DFT results

Formula	Case	Functional	Remark	⁵³Cr hyperfine tensor eigenvalue with the smallest absolute value [MHz]	Second-strongest principal component of the chromium-53 hyperfine interaction [MHz]	⁵³Cr hyperfine tensor eigenvalue with the largest absolute value [MHz]	Core-polarization correction to the Fermi-contact hyperfine coupling of chromium-53 [MHz]
c-Si	Cr–In complex (Cr_i–In_Si), charge 0, spin 5/2, about C3v symmetry, nucleus: Cr with 9 Si at 2.50 to 2.81 Å and 1 In at 2.64 Å, part of the defect and with the most spin	HSE06	transition-metal guests' couplings missed their lab check; the orbital term is left out, and may be large	17.0	17.8	17.8	42.9